Calculated properties

With DFT-r2SCAN, we obtain for B2 NiAl (Pm-3m) (+1% uniaxial strain along [110]) (remark: without LO-TO splitting) a highest optical phonon frequency at Γ of 313 cm-1.
Calculations on C2GeSi7 (R3m) with SevenNet-0 (machine-learned potential) (remark: without LO-TO splitting) yield a highest optical phonon frequency at Γ of 702 cm-1.